Calculated properties

We ran DFT-PBEsol on an Al interstitial defect in 4H-silicon carbide [P63mc] (polytype 4H, total charge Q = +1) (remark: from a small supercell, whose images affect the defect strongly) and found that its on-site force constant of Al along the softest direction is 18.9 eV/Å², its intermediate principal value of the onsite force-constant tensor Φ_ii of the aluminum atom is 21.6 eV/Å² and its largest eigenvalue of the on-site force-constant matrix of Al is 38.7 eV/Å².

When a Te dopant on a P site in Ga3AlP4 [P-43m] (chemically ordered alloy, growth conditions giving the lowest formation energy, Δμ(Te) = -0.24 eV, Δμ(P) = -0.4 eV with respect to elemental Te and P) is calculated with r2SCAN with HSE06 band edges + a hydrogenic model with r2SCAN's band mass (remark: not checked against measurements), the ΔE_f(q = 0) with the Fermi energy at the VBM is 1.82 eV.

When a defect pair of substitutional Ge and substitutional S in silicon (charge +1, spin 1/2, about C3v symmetry, nucleus: Si with 3 Si at 2.35 Å and 1 Ge at 2.36 Å, 2.36 Å from the atom with the most spin, mean of 3 alike) is calculated with PBEsol on HSE06 geometries, the net spin within the atom's Voronoi cell is 0.017 electrons.

When gaseous Si(OMe)3(dmp) (name: (3-dimethylaminopropyl)trimethoxysilane) is calculated with binary-encounter-Bethe (BEB) theory on Hartree-Fock orbitals with an ωB97M-V threshold (remark: not checked against measurements), the ⟨σ_ion v⟩ for Maxwellian electrons at kT_e = 2 eV is 6e-16 m³/s, the ⟨σ_ion v⟩ for Maxwellian electrons at kT_e = 3 eV is 4.7e-15 m³/s, the ⟨σ_ion v⟩ for Maxwellian electrons at kT_e = 5 eV is 3.3e-14 m³/s and the ⟨σ_ion v⟩ for Maxwellian electrons at kT_e = 10 eV is 1.9e-13 m³/s.

When a defect pair of a Mg dopant on a Si site and a Ti dopant on a Si site in β-silicon nitride (ground-state configuration in each charge state) is calculated with DD-r2SCAN (remark: not checked against measurements), the trace of the relaxation volume tensor for q = -2, E_F at the VBM is 16.7 Å^3, the ΔV_rel (q = -2, E_F = E_C) is 12.2 Å^3, the strain derivative of the defect formation energy, dE_f/dε, for biaxial tension in the (001) plane, q = -2, E_F at the VBM is -324 meV/%, the dE_f/dε for uniaxial stress ∥ [100] (ε > 0 in tension, q = -2, E_F = E_VBM, min. over orientations) is -115 meV/% and the maximum strain derivative of the defect formation energy over orientations, uniaxial tension along [100], charge state -2, Fermi level at the VBM is -65 meV/%.

We ran DFT-r2SCAN on Ni at the coincidence interface of Cu(111) with Ti(0001) (one solute atom per 0.66 nm², matched at 4:3 surface cells, rotated by 30°, Ti strained by -0.6% and -0.6%) (remark: not checked against measurements; an idealized interface, with no sites tried inside the Ti; the conductor would break within itself first) and found that its E_seg^FS, solute from a bulk substitutional site in Cu to the Cu fracture surface (negative = binding) is 0.03 eV.

When polar orthorhombic (Pca21) HfO2 with Mg on 3.12% of the cation sites and W on 3.12% of the cation sites (stress-free, one quasi-random Hf30MgWO64 cell) is calculated with DFT-r2SCAN (remark: not checked against measurements), the a-axis lattice parameter is 5.244 angstrom, the cell parameter b is 5.022 angstrom and the c-axis lattice parameter is 5.055 angstrom.

We ran DFT-HSE06 on Be on Al's site in wurtzite AlN [P63mc] (charge 0, spin 1/2, about C3v symmetry, nucleus: Al with 4 N at 1.88 to 1.91 Å, 3.75 Å from the atom with the most spin, mean of 6 alike) (remark: the isotropic part lacks core polarization) and found that its a_iso(²⁷Al) is -0.85 MHz and its ²⁷Al anisotropic hyperfine constant b (A∥ = a + 2b) is 0.35 MHz.

When the gas-phase dissociative ionization e⁻ + CoCp(vtms) → Co(vtms) + Cp⁺ + 2 e⁻ (vtms: vinyltrimethylsilane) is calculated with B2GP-PLYP-D3(BJ)//ωB97X-D3(BJ) (remark: not checked against measurements; spin-contaminated; a ground state's spin is unsure), the 0 K thermochemical limit for the reaction is 12.46 eV.

When Bi on Te's site in rhombohedral Sb2Te3 [R-3m] (on the 6c site with 3 Sb neighbours at a mean 3.00 Å, in the growth that favours it most, with chemical potentials relative to the elements of -0.34 eV for Bi and -0.22 eV for Te) is calculated with r2SCAN+rVV10 with HSE06 band edges + a hydrogenic model with r2SCAN's band mass (remark: an unsure finite-size correction; not checked against measurements), the ΔE_f(q = 0) with the Fermi energy at the VBM is 0.55 eV.

When the etch step *GaF + *N + HF(g) + H2O(g) → *GaF-F + *N-H + H2O(g), where F is shared with Ga (HF splitting its H-F bond over GaF and N, with H2O as the proton's relay) on GaN(0001) with F at three quarters of a monolayer relative to the top Ga layer (initial d(N–Ga) = 1.95, 1.97, 1.98, 1.99 Å at one N site, 1.05 nm² supercell) is calculated with r2SCAN+rVV10 (remark: not checked against measurements; a barrierless path may exist; a higher saddle may lie on the way; a lower path may exist; other bonds change too; the barrier may be largely the molecule's release from another site; the polar slab has an unscreened field; the product isn't quite the equation's; the saddle covers only a later part of the step; the saddle covers only part of the step), the backward barrier from the adsorbed product state is 1.37 eV.

When a free-standing (111) nanofilm (thickness 3.08 nm) of rhodium metal [Fm-3m] (14-atomic-layer slab, ordered H adsorption on the top side at 8 × 10¹⁴ atoms/cm², conduction along [10-1] at 300 K, site-projected within atomic spheres) is calculated with DFT-r2SCAN (remark: magnetic here, unlike the bulk, perhaps spuriously; functionals differ widely on its moments), the fraction of the ballistic conductance carried by surface states (more than 75% of their weight within 5 Å of the surface) is 1 %.

When a Ga atom (bonded to 4 O at 1.81 to 1.84 Å) in amorphous In-Ga oxide (In:Ga = 1:5) (defect-free, quenched sample 3) is calculated with HSE06 on r2SCAN geometries (remark: such values missed their lab check; a learned potential made the glass), the gallium-71 quadrupolar coupling C_Q is 16.1 MHz.

We ran HSE06-D3//r2SCAN+rVV10 on SiMe3Cl adsorbed on bare amorphous HfO2 (coverage 0.84 per nm², intact) (remark: not checked against measurements; one small patch, and a learned potential made the glass; at best metastable, as a reacted form is lower in r2SCAN+rVV10) and found that its E_ad (negative values indicate attraction to the surface) is -1.22 eV.

We ran transition-state theory on RPBE with PBEsol's prefactor on a single Bi adatom at an A step (with a square microfacet) of Ti(0001) (remark: the same calculation in r2SCAN+rVV10 missed its lab check on barriers) and found that its hop frequency per pathway along the bottom of the step at 25 °C is 8.8e+08 s⁻¹, its hop frequency per pathway along the bottom of the step at 100 °C is 3.7e+09 s⁻¹, its hop frequency per pathway along the bottom of the step at 250 °C is 1.9e+10 s⁻¹ and its hop frequency per pathway along the bottom of the step at 400 °C is 4.7e+10 s⁻¹.

We ran DFT-HSE06 on an Er dopant on an Al site in Al8SbAs7 [F-43m] (ordered alloy, 16e site, 4 As neighbours at a mean 2.48 Å) and found that its nearest-neighbor Er-As distance (charge state 0) is 2.73 angstrom and its off-centre displacement of the Er atom at charge 0 is 0.06 angstrom.